| Formula | Space group | Case | Functional | D(E) averaged from about 0.2 eV below to about 0.2 eV above EF [states/eV per atom] |
|---|---|---|---|---|
| IrAg₂CuAl₄ | P3m1, no. 156 | under uniaxial strain of -1.6% in the [11-20] direction | vdW-DF-cx | 0.231 |